Ag2Se5Ta2 in P21/c was studied in r2SCAN+rVV10, where its magnetic moment per atom equals 0.00 μB/atom.
Fr2SrCdAt6 in I4/m was studied in r2SCAN+rVV10, where its magnetic moment per atom equals 0.00 μB/atom.
Rh2NbGa in I4/mmm was studied in PBEsol, where its magnetic moment per atom equals 0.00 μB/atom.
CuLa2O8Ti2 in Pc was studied in HSE06, where its magnetic moment per atom equals 0.00 μB/atom.
Ag2Ge2RuS5 in Cc was studied in r2SCAN+rVV10, where its magnetic moment per atom equals 0.00 μB/atom.
Bi3CsIn4 in R-3c was studied in r2SCAN+rVV10, where its magnetic moment per atom equals 0.00 μB/atom.
Within r2SCAN+rVV10, ReSTe in F-43m is found to have a magnetic moment per atom of 0.00 μB/atom.
CoGa2Mn3 in Cmmm was studied in r2SCAN, where its magnetic moment per atom equals 2.06 μB/atom.
Within r2SCAN, NiTiW2 in F-43m is found to have a magnetic moment per atom of 0.00 μB/atom.
Cu3O5Zn2 in P-1 was studied in r2SCAN, where its magnetic moment per atom equals 0.00 μB/atom.
Within r2SCAN, Nb2SiSn2Zr3 in Fmm2 is found to have a magnetic moment per atom of 0.00 μB/atom.
Al4Si3 in R-3m was studied in r2SCAN, where its magnetic moment per atom equals 0.00 μB/atom.
Within r2SCAN+rVV10, Bi2Si2Zn in P-1 is found to have a magnetic moment per atom of 0.00 μB/atom.
Cl7IS in P21/c was studied in HSE06+D3, where its magnetic moment per atom equals 0.00 μB/atom.
Within r2SCAN+rVV10, CuF4Sc2Te2 in C2/m is found to have a magnetic moment per atom of 0.00 μB/atom.
La2Mg2Te5 in P42/nmc was studied in r2SCAN+rVV10, where its magnetic moment per atom equals 0.00 μB/atom.
berlinite (AlO4P) was studied in r2SCAN+rVV10, where its magnetic moment per atom equals 0.00 μB/atom.
Within r2SCAN, FrORb3 in Pm-3m is found to have a magnetic moment per atom of 0.00 μB/atom.
S4Sm3 in I-43d was studied in r2SCAN (remark: 4f moments left out), where its magnetic moment per atom equals 0.00 μB/atom.
Co3Pd4Sc3Sn4Zr in R3m was studied in r2SCAN (remark: the magnetic order is undecided), where its magnetic moment per atom equals 0.00 μB/atom.
Within r2SCAN+rVV10, F8TaY in Pc is found to have a magnetic moment per atom of 0.00 μB/atom.
FePSc in Pnma was studied in r2SCAN, where its magnetic moment per atom equals 0.67 μB/atom.
Within r2SCAN, Al5Ni2 in C2/c is found to have a magnetic moment per atom of 0.00 μB/atom.
Within r2SCAN, MnIr3 in P63/mmc is found to have a magnetic moment per atom of 0.00 μB/atom.